Simulation summary

| formula | symmetry | case | method | remark | result |
|---|---|---|---|---|---|
| Hf3Sn2S7Se3 | P3m1, trigonal | phosphorus at the selenium position (site 3 of 3), site fraction 1/9 | r2SCAN+rVV10 | doubtful: the moment doesn't fit the electron count, so bands are partly filled on this k-mesh | net spin moment of the cell 0.750 μB; largest spin moment on one atom 0.171 μB |
| K2MnCl4Br2 | I4/mmm, tetragonal | rhenium at the manganese position, site fraction 1/4 | PBEsol | - | net spin moment of the cell 12 μB; largest spin moment on one atom 2.830 μB |
| Ca4OCl6 | P6_3mc, hexagonal | nitrogen at the oxygen position, site fraction 1/4 | r2SCAN | - | net spin moment of the cell 1 μB |
| ordered CuIn0.5Al0.5O2 | C2/m, monoclinic | neutral vacancy on the indium sublattice, 32-site supercell | MS0 | - | net spin moment of the cell 3 μB; largest spin moment on one atom 0.409 μB |
| ordered Mg0.4Cd0.4Zn0.2Te | I-4m2, tetragonal | indium at the cadmium position, 10% In-doped | r2SCAN | doubtful: the moment doesn't fit the electron count, so bands are partly filled on this k-mesh | net spin moment of the cell 0.750 μB; largest spin moment on one atom 0.181 μB |
| zinc-blende CdS | F-43m | Gd substituting for Cd, 1 in 16 | PBEsol | doubtful | net spin moment of the cell 6.954 μB; largest spin moment on one atom 6.786 μB |
| Ti2BrI5 | Amm2 | Te substituting for I (site 3 of 3), 1 in 20 | r2SCAN+D3(BJ) | doubtful | net spin moment of the cell 5 μB |
| MgVO3 | Cmcm, orthorhombic | antimony at the magnesium position, 25% Sb-doped | PBEsol+U | - | net spin moment of the cell 5 μB; largest spin moment on one atom 1.835 μB |
| post-perovskite MgGeO3 | Cmcm | C substituting for O (4-fold site), 1 in 30 | PBEsol | - | net spin moment of the cell 2 μB |
| Al2S3 | I41md | neutral Al vacancy, 40-atom cell | LDA | - | net spin moment of the cell 1 μB; largest spin moment on one atom 0.237 μB |
| Lu2ScAlO6 | C2/m, monoclinic | titanium at the scandium position, site fraction 1/4 | PBEsol | - | net spin moment of the cell 1 μB; largest spin moment on one atom 0.642 μB |
| GeSi5 | R3 | neutral Ge vacancy (site 2 of 2), 48-atom cell | LDA | doubtful | net spin moment of the cell 0.001 μB |